Compound & Case & Functional & Remark & ⟨a⟩ along the easiest percolating path [angstrom] \\
\hline
excess nitrogen atom in a-Al60Ti40 & average over simulation cells & r²SCAN on a learned potential's geometries & a learned potential made the glass & 1.3 \\
excess hydrogen atom in a-Ru80P20 & average over simulation cells & r²SCAN on a learned potential's geometries & a learned potential made the glass & 1.5 \\